DFT results

- perovskite CaTiO₃ with 1 Ca replaced by Y and 1 Ti by Al in a supercell of 8 formula units, single quasirandom configuration, fully relaxed at zero pressure: DFT-PBEsol (remark: not checked against measurements) energy relative to 0.875 perovskite CaTiO3 + 0.125 perovskite YAlO3 20.0 meV per formula unit
- clean InP(001) with the (2×4) mixed-dimer reconstruction, neutral S atom on P's site, 2.77 nm² slab cell: r2SCAN+rVV10 mean length of the S atom's bonds to the host (in the top atomic layer) 2.59 Å, mean length of the S atom's bonds to the host (in the third atomic layer) 2.64 Å, mean length of the S atom's bonds to the host (in the seventh atomic layer) 2.64 Å
- α-Al2O3 (space group R-3c), interstitial O next to interstitial O, in its lowest form at each charge: hybrid DFT (HSE06) (remark: the supercell may bias an open shell's anisotropy; a charge isn't stable at this strain; not checked against measurements) transition level above the valence band top at -2% biaxial strain in the (001) plane (+1/0) 0.752 eV
- interstitial N at the Si-terminated CoSi₂(111)/Ta-terminated WC-type TaN(0001) coincidence interface, Γ = 1/0.86 atoms/nm², 7:12 interface supercell, twisted by 10.9°, TaN lattice strained -2.2% and -2.2%: RPBE (remark: the same calculation in r2SCAN missed its lab check; an idealized interface, with no sites tried inside the TaN; the conductor would break within itself first) Rice-Wang change in the work of separation per solute atom (negative if embrittling) (solute on the CoSi2 fracture surface) 1.25 eV
- a-InGaZnO₄ (cooling rate 3 K/ps), O atom (bonded to 3 Ga; 2.48 Å from the defect) at interstitial H (charge -1; as a hydroxyl; nearest metals Ga at 2.4 Å, In at 2.5 Å, In at 2.8 Å, In at 3.2 Å and Zn at 3.3 Å): DFT (r2SCAN) (remark: such values missed their lab check; a learned potential made the glass; it may ionize in a larger cell; metals trap two of the electrons, and in HSE06 such forms are almost never as stable as charge +1; includes a lasting rearrangement of the glass) quadrupole coupling C_Q of ¹⁷O 5.61 MHz, field-gradient asymmetry η 0.36
- low-cristobalite SiO₂(101) surface with 4.9 F per 100 Å², etch step (*O)2SiF2 + CHF3(g) → (*O)SiF3 + *OCHF2 (CHF3 breaking the Si-O back bond; once the site has reacted with 1 HF), periodic slab with a lateral area of 1.63 nm²: HSE06-D3(BJ)//r2SCAN+rVV10 with a CCSD(T) cluster correction (remark: not checked against measurements) adsorption energy before reaction (negative if bound) -0.19 eV, reaction energy (from the separated reactants to the product) 0.18 eV
- amorphous Ga-Zn-O with Ga:Zn = 1:2, O atom (neighbours Zn at 1.90 Å (which has 4 O), Zn at 1.91 Å (3 O), Zn at 1.93 Å (4 O); 2.94 Å from the defect) at an O vacancy holding two H (charge 0; as two H on metals; the missing O was bonded to 1 Ga and 3 Zn; nearest metals Zn at 1.6 Å, Ga at 1.9 Å, Zn at 1.9 Å, Zn at 3.0 Å and Zn at 3.2 Å): HSE06 on r2SCAN geometries (remark: such values missed their lab check; a learned potential made the glass) quadrupole coupling C_Q of ¹⁷O 4.93 MHz, field-gradient asymmetry η 0.49
- zinc blende AlN with Mg on 12.5% of the cation sites and Mo on 4.17% of the cation sites, stress-free, one quasi-random Al40Mg6Mo2N48 cell: DFT (r2SCAN) (remark: not checked against measurements) lattice constant a 4.430 Å
- polar orthorhombic ZrO₂ (space group 29) with cation-site Ca at 3.12% and compensating O vacancies on 1.56% of the O sublattice, (001) film, +2% biaxial strain, Zr₃₁CaO₆₃ SQS cell, homogeneous polarization switching with polar and spacer layers interchanged: r2SCAN+rVV10 (remark: not checked against measurements) energy of the reversed state relative to the start, with the dopants left in place 11.2 meV per formula unit, spontaneous polarization (half the charge switched along c) 41.8 μC/cm²
- amorphous 5:1:6 indium-gallium-zinc oxide, In atom (bonded to 5 O at 2.07 to 2.23 Å), pristine structure from quench run 1: r2SCAN with semicore states (remark: such values missed their lab check, which had only other elements; a learned potential made the glass; the sign means little, as η is near 1) quadrupole coupling C_Q of ¹¹⁵In 244 MHz
- single gas-phase pair of neutral W and Tl atoms, lowest-lying state found, unrestricted orbitals: scalar-relativistic MP2 (remark: less sure, as one determinant describes the pair poorly; unlike r2SCAN's) net number of unpaired spins (2 Å apart) 1
- the gas-phase dissociative electron attachment e⁻ + AlMe3(OMe2) → AlMe2(OMe2)⁻ (as loosely held pieces) + CH3: PBE0-D3(BJ)//ωB97X-D3(BJ) (remark: not checked against measurements) thermochemical threshold energy at 0 K 3.21 eV
- interstitial O in amorphous In-Ga oxide (In:Ga = 1:1), at a site where it rests at charge 0 as a peroxide ion, with O bonded to Ga at 1.90 Å, In at 2.43 Å, and O bonded to In at 2.12 Å, In at 2.14 Å: hybrid DFT (HSE06) (remark: a learned potential made the glass; not checked against measurements, and a related check on crystals missed; a single hole may be bound too weakly; one site in one model) effective correlation energy U -0.73 eV
- H_fcc/Ru(0001) at θ_H = 1, O atom (in HO2; bonded to O, and to 2 Ru of the surface) of reacted O2 (turned into HO2 (with H from the slab, on Ru)), adsorbed at an areal density of 0.99/nm²: r2SCAN+rVV10 (remark: other products may be lower) bond length O-O 1.49 Å, shortest bond length O-Ru (to the surface) 2.13 Å, longest bond length O-Ru (to the surface) 2.14 Å, height above the adsorbate-free surface's top heavy atom 1.7 Å
- pristine monoclinic HfO₂(1̄11), surface Hf atom (bonded to 6 O, and to F of the adsorbate; 1.4 Å below the adsorbate-free surface's top heavy atom; one of 2 alike) beside reacted WF6 (split into F5W (on Hf and O) and F (on Hf)), adsorbed at an areal density of 0.76/nm²: PBEsol ΔSCF on r2SCAN+rVV10 geometries (remark: its lab check passed, but had no case like this; its calibration, in a metal, may not carry over; other products may be lower; less sure for a transition metal in a compound) core-level Hf 4f7/2 binding energy (from the vacuum level of the adsorbate-free surface, calibrated to one measured line) 21.35 eV
- Si, Au_Si-C_Si associate, total magnetization (μB): 1 for q = 0, 2 for q = -1: HISS (remark: the spin is unsure; from an extrapolated curve; such barriers missed their lab check, and real ones can be far lower) classical capture barrier from the configuration-coordinate curves (hole capture at charge -1) 0.79 eV